DFT results

trigonal ZnCd5Te6 [P31m, trigonal], -2% biaxial strain in the (0001) plane
functional: WC
energy relative to the unstrained cell: 5.997 meV/atom
mean in-plane stress, positive in tension: -1.524 GPa

Ir2Pb2O7 [Fd-3m], +2% biaxial strain in the (111) plane
functional: PET-OMat-S+D3(BJ) (machine-learned potential)
energy relative to the unstrained cell: 10.04 meV/atom
mean in-plane stress, positive in tension: 6.158 GPa

PbO, sheet, +0.5% biaxial strain in its plane
functional: PET-OMat-S (machine-learned potential)
energy relative to the unstrained cell: 0.231 meV/atom
mean in-plane stress, positive in tension: 0.206 N/m

tetragonal InSc2AlN4 [P-4m2, tetragonal], +1.5% biaxial strain in the (001) plane, other dimensions held
functional: LDA
energy relative to the unstrained cell: 6.369 meV/atom
mean in-plane stress, positive in tension: 5.022 GPa